DFT results

r2SCAN meta-GGA gives hexagonal MoNiP [#189] a magnitude of the Ni quadrupole coupling constant of 2.48 MHz and a Ni NQR frequency ν_NQR (highest line) of 1.34 MHz.
r2SCAN meta-GGA gives tetragonal Ti2CrPd [#123] a magnitude of the Cr quadrupole coupling constant of 13.9 MHz, a Cr NQR frequency ν_NQR (highest line) of 6.96 MHz, a principal EFG component Vzz at the Pd site of -7.87 ×10²¹ V/m², a (Vxx − Vyy)/Vzz at the Pd site of 0.00, a magnitude of the Pd quadrupole coupling constant of 126 MHz and a Pd NQR frequency ν_NQR (highest line) of 37.7 MHz.